{"formula": "cubic In2O3", "case": "N-Mo pair (N_O–Mo_In), charge +1, spin 1/2, on the In site with 6 O at a mean 2.19 Å, about C1 symmetry, nucleus: In with 6 O at 2.17 to 2.25 Å, 3.44 Å from the atom with the most spin", "xc": "DFT-HSE06", "remark": "the isotropic part lacks core polarization", "principal ¹¹⁵In hyperfine value (smallest in size) [MHz]": 46.0, "principal ¹¹⁵In hyperfine value (middle in size) [MHz]": 46.1, "principal ¹¹⁵In hyperfine value (largest in size) [MHz]": 49.0}